## Cs2LiNbS4 (space group P-1)
r²SCAN+rVV10 results
dNN(Nb–S): 2.26 Å
dNN(Li–S): 2.42 Å
dNN(Cs–S): 3.46 Å

## Ga2(SeO3)3 (space group P63/m)
DFT-r2SCAN results
dNN(Se–O): 1.71 Å
dNN(Ga–O): 1.93 Å

## BaBe2N2 (space group I4/mcm)
DFT-r2SCAN results
dNN(Be–N): 1.64 Å
dNN(Ba–N): 2.98 Å

## CuAuSe4 (space group P21/m)
DFT-r2SCAN results
dNN(Cu–Se): 2.40 Å
minimum Se–Se interatomic distance: 2.41 Å
dNN(Au–Se): 2.50 Å

## post-aragonite barium carbonate
DFT-r2SCAN results
dNN(C–O): 1.29 Å
dNN(Ba–O): 2.80 Å

## Cs2MnF5 (space group P4/mmm)
r²SCAN+U results
dNN(Mn–F): 1.87 Å
dNN(Cs–F): 3.13 Å

## HfTi2N4 (space group Cmcm)
DFT-r2SCAN results
dNN(Ti–N): 2.00 Å
dNN(Hf–N): 2.12 Å

## BaPO3F (barium monofluorophosphate) (space group P2_1/c)
DFT-r2SCAN results
dNN(P–O): 1.50 Å
dNN(P–F): 1.61 Å
dNN(Ba–O): 2.73 Å